Calculated properties

α-cristobalite SiO2(101) with an F coverage of 4.9 nm⁻², reaction Si* + F* + HCOOH(g) → Si(HCOO)* + HF(g) at a top Si atom (originally bonded to 3 O and 1 F), 1.63 nm² supercell by r2SCAN+rVV10 (remark: not checked against measurements) → reaction energy of the ligand's uptake 0.57 eV
InGaZnO4 (amorphous, low density, 5.24 g/cm³), O atom (bonded to 2 In and 1 Ga; 2.93 Å from the defect) at an O vacancy (charge 0; the missing O was bonded to 2 Ga and 1 Zn; nearest metals Zn at 1.4 Å, Ga at 1.7 Å, Ga at 2.8 Å, Ga at 3.6 Å and In at 3.7 Å) by r2SCAN (remark: such values missed their lab check; a learned potential made the glass; the sign means little, as η is near 1) → C_Q(¹⁷O) -3.23 MHz, quadrupole asymmetry parameter η 0.97
monoclinic hafnium dioxide, C_O–Y_Hf complex, charge +3, at a 3-fold site of O, C1 symmetry, local vibrational mode: the 2nd highest of 2 by RPBE at r2SCAN's lattice (remark: its lab check passed, but had no case like this) → harm. freq. 1251 cm^-1